reaction CuI* + H* → Cu* + HI* on Al/Cu-terminated θ-CuAl2(101) by optB88-vdW//rev-vdW-DF2 (remark: this method puts whole depositions too far uphill) => ΔE_rxn (species adsorbed separately) 1.56 eV
hydroxylated anatase TiO2(001), OH_t density = 4.7 nm⁻² (t = terminal), reaction O-H* + Ti(NEt2)4 → O-Ti(NEt2)3* + HNEt2 (first ligand exchange), surface supercell of 1.28 nm² by RPBE//r²SCAN+rVV10 (remark: not checked against measurements) => energy change on going from the separated reactants to the separated products -0.32 eV, reaction energy ΔE, separated reactants → separated products, at the most favorable site found -0.68 eV, reaction energy excluding product desorption (separated reactants to adsorbed products) 0.92 eV, desorption energy of the gaseous product -1.24 eV
organosilicate glass (SiCOH) with one methyl group to each Si (modelled as Si22C22O33H66), reaction Si-CH3 + HBr → Si-Br + CH4 of one molecule with one Si-CH3 bond, at one 1.84 Å bond picked as typical, with the attacked Si bonded to O at 1.63, O at 1.63, O at 1.63 and C at 1.84 Å, and the leaving C to 3 H and 1 Si at angles of 111°, 111° and 111° to the bond by r²SCAN on r²SCAN+rVV10 geometries (remark: the same calculation in r2SCAN+rVV10 missed its lab check on reaction energies; the glass is a bond-switching model) => E(reacted glass) + E(gas-phase by-product) − E(pristine glass) − E(gas-phase reactant) -1.00 eV
clean InP(110) surface, etch step (*P)2(*PF)InF → the surface without it + InF(g) (InF leaving; once the site has reacted with 1 F2), cell area 1.47 nm² by RPBE//r²SCAN+rVV10 (remark: not checked against measurements) => ΔE_r for forming the separated products 1.49 eV
the reaction BHCl2* → BCl2* + H* on Rh(100) by r²SCAN+rVV10//rev-vdW-DF2 (remark: not checked against measurements) => ΔE_rxn (species adsorbed separately) -0.31 eV
surface reaction HCOOH_ads → HCO_ads + OH_ads on Ir(111) with a Cl precoverage of 7.8 × 10¹⁴ atoms/cm², A = 1.03 nm² by optB88-vdW//rev-vdW-DF2 (remark: not checked against measurements; the layer rearranges into a higher form than its reference, and a lower one may exist; the search may have missed a lower arrangement of the layer) => ΔE_rxn (species adsorbed separately) 0.63 eV
the reaction Zr(CH3O)(MeCp)2(CH2)* → Zr(CH3O)(MeCp)2* + CH2* on Al-terminated D023-ZrAl3(110) by rev-vdW-DF2 (remark: this method puts whole depositions too far uphill) => ΔE_rxn (species adsorbed separately) -0.23 eV
Al(N(CH3)2)F2* → Al(N(CH3)2)F* + F* on the Al-terminated NiAl(100) surface by r²SCAN+rVV10//rev-vdW-DF2 (remark: this method puts whole depositions too far uphill) => ΔE_rxn (species adsorbed separately) 0.10 eV